## Sc2GeS4 in Pnma
HSE06, of the electrons alone, at long wavelengths results
n_max − n_min: 0.147
refr. index: 2.766

## cubic spinel CuIn5S8
r2SCAN, of the electrons alone, at long wavelengths results
n_max − n_min: 0.000
refr. index: 2.737

## Nowotny–Juza lithium zinc phosphide
HSEsol, of the electrons alone, at long wavelengths results
n_max − n_min: 0.000
refr. index: 2.903

## W3As2O12 in #14
HSE06, of the electrons alone, at long wavelengths results
n_max − n_min: 0.115
refr. index: 1.873

## NaBiTe2 in #227
r2SCAN, of the electrons alone, at long wavelengths results
n_max − n_min: 0.000
refr. index: 3.467

## Cu2ZnSiSe2S2 in C2
r2SCAN, of the electrons alone, at long wavelengths results
n_max − n_min: 0.095
refr. index: 2.735

## Tl2Pt3SnS6 in #164
r2SCAN, of the electrons alone, at long wavelengths results
n_max − n_min: 0.254
refr. index: 3.075

## SrV2O5 in Pmmn
HSE06, on the structure from r2SCAN+U, of the electrons alone, at long wavelengths results
n_max − n_min: 0.090
refr. index: 1.939

## BaSm2O4 in #62
r2SCANh, of the electrons alone, at long wavelengths results
n_max − n_min: 0.038
refr. index: 1.993

## Li2TiN2 in P-3m1
r2SCAN, of the electrons alone, at long wavelengths results
n_max − n_min: 0.867
refr. index: 2.971

## Ag2MgSnS4 in #111
r2SCAN, of the electrons alone, at long wavelengths results
n_max − n_min: 0.134
refr. index: 2.450

## SrHfTeO6 in P312
r2SCAN, of the electrons alone, at long wavelengths results
n_max − n_min: 0.213
refr. index: 1.829